First-principles data

ZrO2 in the amorphous state, reaction Zr-O + CH3OH → Zr-OCH3 + H-O of one molecule with one Zr-O bond, site-averaged over 3 representative bonds; r2SCAN on r2SCAN+rVV10 geometries (remark: the same calculation in r2SCAN+rVV10 missed its lab check on reaction energies; a learned potential made the glass; the search is unsure in glasses with a metal; many such bonds gave no path; at some sites the attacked bond doesn't fully break); reaction energy relative to the gas-phase molecule and the pristine glass (negative = exothermic) 2.74 eV
CH3N(CH3)CHCH2(ads) → N(CH3)2(ads) + CH2CH(ads) on NiSi(010) (Ni–Si termination, axis order b < a < c); RPBE//rev-vdW-DF2 (remark: not checked against measurements); Δ_rE for separately adsorbed species -0.27 eV
cleavage of N2H4* to 2 NH2* on Rh(211) at 1.7 EtCp nm⁻² precoverage, supercell area of 1.78 nm²; r2SCAN+rVV10//rev-vdW-DF2 (remark: not checked against measurements; the slab's lower magnetic state isn't used); Δ_rE for separately adsorbed species -2.38 eV
reaction Zr(CH3O)(MeCp)2* → Zr(CH3O)(MeCp)* + (MeCp)* on Si-terminated ZrSi2(021) (axes c < a < b); optB88-vdW//rev-vdW-DF2 (remark: this method puts whole depositions too far uphill); Δ_rE for separately adsorbed species -0.52 eV
the reaction Al(Me-amd)* → Al* + Me-amd* on Al-terminated Ni2Al3(10-11), Me-amd: N,N'-dimethylacetamidinate; r2SCAN+rVV10//rev-vdW-DF2 (remark: this method puts whole depositions too far uphill); Δ_rE for separately adsorbed species -0.49 eV
reaction Ru(acac)2(CO)2* → Ru(acac)2(CO)* + CO* on Ru(10-11), acac: acetylacetonate; rev-vdW-DF2 (remark: this method puts whole depositions too far uphill); Δ_rE for separately adsorbed species -0.97 eV
RuAl(110) with a terrace Cl coverage of 4.0 nm⁻², etch step *RuCl + *Cl → RuCl2(g) (the Ru is an adatom, and takes Cl from the terrace), 1.00 nm² supercell; r2SCAN+rVV10 (remark: not checked against measurements; its electronic state is in doubt; r2SCAN+rVV10's magnetism here may be an artefact); ΔE_rxn with the product adsorbed in its lowest-energy form found 0.28 eV
dissociation of adsorbed N2H4 into adsorbed NH2NH and H on C6H6-precovered Mo(321) (1.2 C6H6 per nm²), supercell area of 1.67 nm²; r2SCAN+rVV10//rev-vdW-DF2 (remark: not checked against measurements); Δ_rE for separately adsorbed species -1.31 eV
reaction HMe-amd* → Me-amd* + H* on Al-terminated NiAl(100), HMe-amd: N,N'-dimethylacetamidine, Me-amd: N,N'-dimethylacetamidinate; r2SCAN+rVV10//rev-vdW-DF2 (remark: not checked against measurements); Δ_rE for separately adsorbed species -0.19 eV
β-Si3N4(0001) with 6.0 NH2 and 6.0 NH per nm², reaction N-H* + N-Si(NH2)3* → (N)2Si(NH2)2* + NH3 (condensation; following N-H* + SiCl4 → N-SiCl3* + HCl and then N-SiCl3* + NH3 → N-SiCl2(NH2)* + HCl and then N-SiCl2(NH2)* + NH3 → N-SiCl(NH2)2* + HCl and then N-SiCl(NH2)2* + NH3 → N-Si(NH2)3* + HCl; the grafted Si is bonded to one NH of the surface), 1.50 nm² cell; HSE06-D3(BJ)//r2SCAN+rVV10 with a CCSD(T) cluster correction (remark: not checked against measurements); E(separated products) − E(initial state) 0.47 eV
CH3CHCH2* dissociating to CH2CHCH2* + H* on Al/Cu-terminated θ-CuAl2(101); rev-vdW-DF2 (remark: not checked against measurements; the surface itself rearranges); Δ_rE for separately adsorbed species -0.01 eV
HfSi(210) surface step from HfBr4* + H* to HfBr3* + HBr* (reaction on the Si-terminated slab, bulk cell b < c < a); RPBE//rev-vdW-DF2 (remark: this method puts whole depositions too far uphill); Δ_rE for separately adsorbed species 1.24 eV